{"formula": "ScSnS₂", "sg": "R3̄m", "xc": "r2SCAN+rVV10, for the best-conducting or the mean polarisation", "threshold energy for interband transitions to give ε″ = 1 (most conductive or averaged polarisation) [eV]": 0.31}
{"formula": "HoMg₂S₃", "sg": "P3̄m1", "xc": "r2SCAN+rVV10, for the best-conducting or the mean polarisation", "threshold energy for interband transitions to give ε″ = 1 (most conductive or averaged polarisation) [eV]": 1.81, "energy ħω_pl of the lowest plasma resonance (highest-conductivity or mean polarisation) [eV]": 1.66}
{"formula": "Cu₂PtSc₃O₆", "sg": "P3̄m1", "xc": "r2SCAN, for the best-conducting or the mean polarisation", "threshold energy for interband transitions to give ε″ = 1 (most conductive or averaged polarisation) [eV]": 0.44}
{"formula": "NaIn₂S₃", "sg": "P3̄m1", "xc": "r2SCAN, for the best-conducting or the mean polarisation", "threshold energy for interband transitions to give ε″ = 1 (most conductive or averaged polarisation) [eV]": 1.19, "energy ħω_pl of the lowest plasma resonance (highest-conductivity or mean polarisation) [eV]": 1.69}
{"formula": "MgHf2N3", "sg": "P-3m1", "xc": "r2SCAN, for the best-conducting or the mean polarisation", "threshold energy for interband transitions to give ε″ = 1 (most conductive or averaged polarisation) [eV]": 1.61, "energy ħω_pl of the lowest plasma resonance (highest-conductivity or mean polarisation) [eV]": 1.65}
{"formula": "NbS2", "sg": "R-3m", "case": "wavelength: 633, thickness: 10", "xc": "r2SCAN, for the best-conducting or the mean polarisation", "threshold energy for interband transitions to give ε″ = 1 (most conductive or averaged polarisation) [eV]": 0.42}
{"formula": "Sr₂Hg₄Nb₃O₁₀", "sg": "Cmmm", "xc": "r2SCAN+rVV10, for the best-conducting or the mean polarisation", "threshold energy for interband transitions to give ε″ = 1 (most conductive or averaged polarisation) [eV]": 0.46}
{"formula": "Tl2HgCdO4", "sg": "P4/mmm", "xc": "r2SCAN, for the best-conducting or the mean polarisation", "threshold energy for interband transitions to give ε″ = 1 (most conductive or averaged polarisation) [eV]": 1.24, "energy ħω_pl of the lowest plasma resonance (highest-conductivity or mean polarisation) [eV]": 2.09}
{"formula": "Na₄NbO₄", "sg": "I4̄2m", "xc": "r2SCAN, for the best-conducting or the mean polarisation", "threshold energy for interband transitions to give ε″ = 1 (most conductive or averaged polarisation) [eV]": 0.57, "energy ħω_pl of the lowest plasma resonance (highest-conductivity or mean polarisation) [eV]": 2.04}
{"formula": "Ca3YCu4O8", "sg": "I4/mmm", "xc": "r2SCAN, for the best-conducting or the mean polarisation", "threshold energy for interband transitions to give ε″ = 1 (most conductive or averaged polarisation) [eV]": 0.36, "energy ħω_pl of the lowest plasma resonance (highest-conductivity or mean polarisation) [eV]": 2.16}
{"formula": "Ba₅O₄", "sg": "I4/mmm", "xc": "r2SCAN, for the best-conducting or the mean polarisation", "threshold energy for interband transitions to give ε″ = 1 (most conductive or averaged polarisation) [eV]": 0.86}
{"formula": "NaSn₂N₂", "sg": "R3̄m", "xc": "r2SCAN+rVV10, for the best-conducting or the mean polarisation", "threshold energy for interband transitions to give ε″ = 1 (most conductive or averaged polarisation) [eV]": 1.94, "energy ħω_pl of the lowest plasma resonance (highest-conductivity or mean polarisation) [eV]": 1.28}
{"formula": "BaSr₈La₃O₁₂", "sg": "P4/mmm", "xc": "r2SCAN, for the best-conducting or the mean polarisation", "threshold energy for interband transitions to give ε″ = 1 (most conductive or averaged polarisation) [eV]": 0.71, "energy ħω_pl of the lowest plasma resonance (highest-conductivity or mean polarisation) [eV]": 1.76}
{"formula": "NdAl₂C₂", "sg": "P3̄m1", "xc": "r2SCAN, for the best-conducting or the mean polarisation", "threshold energy for interband transitions to give ε″ = 1 (most conductive or averaged polarisation) [eV]": 1.05}
{"formula": "NaSc2HfO2N2", "sg": "R-3m", "xc": "r2SCAN+rVV10, for the best-conducting or the mean polarisation", "threshold energy for interband transitions to give ε″ = 1 (most conductive or averaged polarisation) [eV]": 1.51}
{"formula": "BaLaAg₂O₄", "sg": "P4/mmm", "xc": "r2SCAN, for the best-conducting or the mean polarisation", "threshold energy for interband transitions to give ε″ = 1 (most conductive or averaged polarisation) [eV]": 2.38, "energy ħω_pl of the lowest plasma resonance (highest-conductivity or mean polarisation) [eV]": 1.85}